DFT results

With DFT (PBEsol), we obtain for Ba6Au3Sb2As in Immm (remark: doubtful) a harmonic average of the effective mass of holes over crystal directions of 0.421 mₑ.
Calculations on Ba2YInAg2S2Se4 in C2/m with AM05 yield a harmonic average of the effective mass of holes over crystal directions of 0.451 mₑ.
With DFT (PBEsol), we obtain for PbBa<sub>2</sub>SrTe<sub>4</sub> in P2/m, no. 10 a harmonic average of the effective mass of holes over crystal directions of 0.525 mₑ.
With r2SCAN+rVV10+SOC, we obtain for HgCdMgS<sub>3</sub> in Imm2, no. 44 a harmonic average of the effective mass of holes over crystal directions of 0.408 mₑ.